{"formula": "a single H adatom on bare InP(110)", "xc": "transition-state theory on r²SCAN+rVV10", "remark": "this method missed its lab check on barriers", "rate per path of hopping in the second easiest direction (25 °C) [s⁻¹]": 2.4e-10, "rate per path of hopping in the second easiest direction (100 °C) [s⁻¹]": 9.6e-06, "rate per path of hopping in the second easiest direction (250 °C) [s⁻¹]": 1.8, "rate per path of hopping in the second easiest direction (400 °C) [s⁻¹]": 1600}